First-principles data

orthorhombic HfScV<sub>2</sub>Al<sub>4</sub>Sb<sub>4</sub> [C222], (2+2) SL by r²SCAN (remark: doubtful: it includes the strain energy of another functional's geometry) -> E<sub>form</sub> -0.15 eV/atom
orthorhombic ordered ZnSe<sub>0.5</sub>Te<sub>0.5</sub> [Pmn2<sub>1</sub>] by WC (remark: doubtful: it includes the strain energy of another functional's geometry) -> E<sub>form</sub> -0.50 eV/atom